NbWAl10 (P312), +2% biaxial strain in the (0001) plane
functional: MACE-MPA-0 (machine-learned potential)
average volume per atom: 15.9 Å^3/atom